compound & symmetry & case & theory & remark & result \\
\hline
non-crystalline InGaZnO$_{4}$ formed by cooling at 3 kelvin per picosecond & - & Ga atom (neighbours O at 1.82, 1.85, 1.85 and 1.88 Å; nearest metal Zn at 2.85 Å), quenched, defect-free, sample ID 5 & HSE06 ΔSCF on r2SCAN geometries & not checked against measurements; a learned potential made the glass & Ga 2p core-level binding energy shift relative to the Ga average in the defect-free film 0.00 eV \\
amorphous ternary oxide containing indium and gallium in a mole ratio of 1 to 5 & - & Ga atom (neighbours O at 1.86, 1.87 and 1.89 Å; H at 1.64 Å; nearest metal Ga at 3.22 Å; 1.64 Å from the defect) at an O vacancy holding two H (charge +2; as one H on metal and a hydroxyl; the missing O was bonded to 1 In and 3 Ga; nearest metals Ga at 1.9 Å, Ga at 2.2 Å, Ga at 2.3 Å, In at 2.5 Å and Ga at 3.6 Å) & LAK ΔSCF on r2SCAN geometries & not checked against measurements; a learned potential made the glass; without the cell's charged background, about 0.2 eV higher per unit of positive charge & Ga 2p core-level binding energy shift relative to the Ga average in the defect-free film 0.51 eV \\
SiO$_{2}$/GaN (polar faces) & - & Ga atom (bonded to 3 N at 1.87 to 1.88 Å; 2.4 Å from the defect's centre; 5.7 Å into the GaN from the interface at the Ga face (0001) of GaN) (the higher in binding energy of 2 such) at an N vacancy (charge +3; 5.9 Å into the GaN from the interface at the N face (000-1) of GaN) in a stack & r2SCAN ΔSCF on HSE06 geometries & atoms' shifts narrowly missed their lab check; one small model of the interface; not converged with the cell's size & change in the same atom's Ga 2p binding energy on introducing the defect 1.68 eV \\
amorphous InGaZnO_x (In/Ga/Zn molar ratio 2/2/1) & - & Ga atom (neighbours O at 1.84, 1.88, 1.93, 2.01 and 2.11 Å; nearest metal Zn at 3.02 Å), quenched, defect-free, sample ID 5 & HSE06 ΔSCF on r2SCAN geometries & not checked against measurements; a learned potential made the glass & Ga 2p core-level binding energy shift relative to the Ga average in the defect-free film -0.39 eV \\
β-Ga2O3 & C2/m & Al on Ga's site next to interstitial Ga, charge +3, on the Ga site with 4 O at 1.84 to 1.87 Å, atom: Ga with 4 O at 1.75 to 1.92 Å and 1 Ga at 2.61 Å, part of the defect & PBEsol ΔSCF on r2SCAN geometries & such values missed their lab check, which had only other elements & Ga 2p XPS chemical shift vs. the mean of all gallium sites in the defect-free crystal 1.70 eV \\
zinc-blende GaAs & F-43m & As on Ga's site, charge +2, atom: Ga with 4 As at 2.43 to 2.51 Å, 4.1 Å from the defect & r2SCAN ΔSCF & such values missed their lab check, which had only other elements; one k-point can split like atoms by about 0.3 eV & E$_{B}$(Ga 2p) − E$_{B}$(Ga 2p, perfect crystal) 0.51 eV; initial-state contribution to the Ga 2p core-level shift relative to the perfect crystal 0.53 eV; final-state contribution to the Ga 2p core-level shift relative to the perfect crystal -0.02 eV \\
amorphous InGaZnO_x (In/Ga/Zn molar ratio 1/4/1) & - & Ga atom (neighbours O at 1.84, 1.93, 1.96 and 2.08 Å; H at 1.60 Å; nearest metal Ga at 2.86 Å; 1.6 Å from the defect) at interstitial H (charge -1; as H on metal; nearest metals Ga at 1.6 Å, Ga at 1.7 Å, Ga at 2.9 Å, Ga at 3.1 Å and Ga at 3.2 Å) & r2SCAN ΔSCF & not checked against measurements; a learned potential made the glass; usually not the lowest form at this charge; without the cell's charged background, about 0.2 eV higher per unit of positive charge & Ga 2p core-level binding energy shift relative to the Ga average in the defect-free film -0.19 eV \\
amorphous In-Ga oxide (In:Ga = 1:1) & - & Ga atom (neighbours O at 1.86, 1.86, 1.90, 1.91 and 2.13 Å; nearest metal In at 2.99 Å; 3.01 Å from the defect) at an O vacancy (charge +2; the missing O was bonded to 1 In and 2 Ga; nearest metals Ga at 1.7 Å, Ga at 1.8 Å, In at 2.1 Å, Ga at 3.0 Å and Ga at 3.2 Å) & HSE06 ΔSCF on r2SCAN geometries & not checked against measurements; a learned potential made the glass; without the cell's charged background, about 0.2 eV higher per unit of positive charge & Ga 2p core-level binding energy shift relative to the Ga average in the defect-free film -0.71 eV \\
amorphous InGaZnO_x (In/Ga/Zn molar ratio 2/3/1) & - & nearest metal to an H on metal at an O vacancy holding one H (charge -1; with two electrons trapped on metals) & HSE06 ΔSCF on r2SCAN geometries & not checked against measurements; a learned potential made the glass; without the cell's charged background, about 0.2 eV higher per unit of positive charge; most sites may ionize in a larger cell; some sites include a lasting rearrangement of the glass; most sites are probably less stable than at charge +1 & Ga 2p BE shift vs. the defect-free film's Ga mean (average of 6 Ga sites) -0.11 eV; Ga 2p binding energy minus its mean value in the defect-free film (minimum over 6 Ga sites) -0.45 eV; Ga 2p core-level binding energy shift relative to the Ga average in the defect-free film (maximum over 6 sites where the atom is Ga) 0.32 eV \\
amorphous InGaZnO_x (In/Ga/Zn molar ratio 1/1/2) & - & Ga atom (neighbours O at 1.81, 1.84, 1.85 and 1.90 Å; nearest metal Zn at 2.84 Å), quenched, defect-free, sample ID 3 & HSE06 ΔSCF on r2SCAN geometries & not checked against measurements; a learned potential made the glass & Ga 2p core-level binding energy shift relative to the Ga average in the defect-free film 0.34 eV \\
amorphous InGaZnO_x (In/Ga/Zn molar ratio 1/3/2) & - & Ga atom (with a share of the trapped electrons; neighbours O at 1.87, 1.88 and 1.97 Å; nearest metal Ga at 2.47 Å; 1.71 Å from the defect) at an O vacancy (charge 0; the missing O was bonded to 3 Ga; nearest metals Ga at 1.4 Å, Ga at 1.7 Å, Ga at 2.1 Å, Ga at 3.5 Å and Ga at 3.5 Å) & r2SCAN ΔSCF & not checked against measurements; a learned potential made the glass & Ga 2p core-level binding energy shift relative to the Ga average in the defect-free film -0.60 eV \\
amorphous InGaZnO_x (In/Ga/Zn molar ratio 1/2/1) & - & Ga atom (neighbours O at 1.80, 1.85, 1.85 and 1.93 Å; nearest metal In at 2.92 Å; 2.48 Å from the defect) at an O vacancy (charge +2; the missing O was bonded to 1 In and 2 Ga; nearest metals Ga at 2.1 Å, In at 2.4 Å, Ga at 2.5 Å, Ga at 3.2 Å and Ga at 3.4 Å) & LAK ΔSCF on r2SCAN geometries & not checked against measurements; a learned potential made the glass; without the cell's charged background, about 0.2 eV higher per unit of positive charge & Ga 2p core-level binding energy shift relative to the Ga average in the defect-free film 0.46 eV \\